DFT-r2SCAN run on CaPt₇Bi₂P₂ (I4/mmm) finished: nearest-neighbour bond length d(Pt–P) = 2.28 Å, nearest-neighbour bond length d(Ca–Pt) = 2.82 Å, nearest-neighbour bond length d(Pt–Bi) = 2.83 Å
r²SCAN+U run on KFeAlF₆ (C2/c) finished: nearest-neighbour bond length d(Al–F) = 1.81 Å, nearest-neighbour bond length d(Fe–F) = 2.07 Å, nearest-neighbour bond length d(K–F) = 2.65 Å
DFT-r2SCAN run on BaSrMgGa (F-43m) finished: nearest-neighbour bond length d(Ba–Ga) = 3.56 Å, nearest-neighbour bond length d(Ba–Mg) = 3.56 Å, nearest-neighbour bond length d(Sr–Mg) = 3.56 Å
r²SCAN+rVV10 run on Y₂ScIn₃Se₆ (C2/m) finished: nearest-neighbour bond length d(Sc–Se) = 2.74 Å, nearest-neighbour bond length d(Y–Se) = 2.85 Å, nearest-neighbour bond length d(In–Se) = 3.21 Å
DFT-r2SCAN run on Yb₅O₄(SeO₃)₂Cl₃ (C2/m) finished: nearest-neighbour bond length d(Se–O) = 1.65 Å, nearest-neighbour bond length d(Yb–O) = 2.15 Å, nearest-neighbour bond length d(Yb–Cl) = 2.77 Å
DFT-r2SCAN run on MgRuAs (P-62m) finished: nearest-neighbour bond length d(Ru–As) = 2.47 Å, nearest-neighbour bond length d(Mg–As) = 2.69 Å
r²SCAN+rVV10 run on NaPbInCl6 (P-31c) finished: nearest-neighbour bond length d(In–Cl) = 2.53 Å, nearest-neighbour bond length d(Na–Cl) = 2.73 Å, nearest-neighbour bond length d(Pb–Cl) = 2.89 Å
r²SCAN+rVV10 run on Cu2TeI4 (I4/m) finished: nearest-neighbour bond length d(Cu–I) = 2.60 Å, nearest-neighbour bond length d(Te–I) = 3.01 Å